Calculated properties

In the lab, Ga0.6In0.4P (alloy, F-43m) shows a band gap of 1.85 eV (approximate, 30-35 nm film made by In ion implantation into GaP(111) and annealing). When Pb substituting for Ga (site 3 of 3) in In2Ga3P5 in Cm (11.1% Pb) is calculated with PBE0, the computed max. energy gap near EF is 0.861 eV, the computed energy of the lowest unoccupied state relative to the highest occupied state is 0.751 eV, the total magnetization of the cell is 1 μ_B and the largest local magnetic moment (spin contribution) is 0.079 μ_B. We ran DFT (PBEsol) on the (010) surface of YSc2N3 in Immm (7.0 Å film) and found that its electron affinity is 3.3 eV.